crystal  system  functional  remark  result
hexagonal La₂O₃  Y on the La site adjacent to Al on the La site (YLa–AlLa), charge +1, spin 1/2, about C1 symmetry, nucleus: La with 7 O at 2.34 to 2.84 Å, 4.62 Å from the atom with the most spin  r2SCAN on HSE06 geometries  a lower, rearranged state exists; the isotropic part lacks core polarization  isotropic ¹³⁹La hyperfine coupling a 25.1 MHz; axial ¹³⁹La hyperfine coupling b (A∥ = a + 2b) 6.47 MHz
product adduct in the gas-phase ligand-exchange reaction of Nb(CH₃)F₄ with Al(CH₃)₃ to give Nb(CH₃)₂F₃ and Al(CH₃)₂F  spin-zero state  ωB97X-D3(BJ)  -  Al-F distance (bond that the reaction forms) 1.79 Å; Al-F Mayer bond order (bond that the reaction forms) 0.62